PBEsol+DMFT predicts that a neutral Mo interstitial in MoO2Cl2 (Cc) (30-atom cell) has a maximum long-time d-shell magnetic moment in the paramagnetic phase of 2.788 μB and a max. instantaneous d moment of 2.998 μB.